Simulation summary

crystal  system  functional  remark  result
ClF₃ adsorbed on the hydroxylated monoclinic HfO₂ (-111) surface (2.3 terminal OH/nm² and 2.3 bridging OH/nm²)  intact molecule, surface coverage 0.76 nm^-2  rev-vdW-DF2//r²SCAN+rVV10  not checked against measurements; partly dissociated, with a bond stretched by over 18%; at best metastable, as a reacted form is lower in r2SCAN+rVV10  adsorbate binding energy E_b (more negative = stronger binding) -1.88 eV
SiCl₄ on the Si(100)-(2×1):Br surface, one Br on every dimer atom  intact molecule, surface coverage 0.85 nm^-2  HSE06-D3//r²SCAN+rVV10  not checked against measurements  adsorbate binding energy E_b (more negative = stronger binding) -0.39 eV
O-precovered Mo(110) (10.7 O per nm²) with adsorbed N₂  1.12 nm² surface supercell  RPBE//rev-vdW-DF2  the same calculation in rev-vdW-DF2 missed its lab check on clean surfaces; the layer has a lower arrangement that the search missed  adsorption energy ΔE_ads (exothermic negative) -0.26 eV; weakening of adsorption relative to the clean surface (positive if weaker) 0.52 eV
HCOOH adsorbed on the clean Ir(111) surface  intact molecule, surface coverage 0.98 nm^-2  rev-vdW-DF2  the same calculation in r2SCAN+rVV10 missed its lab check  adsorbate binding energy E_b (more negative = stronger binding) -0.70 eV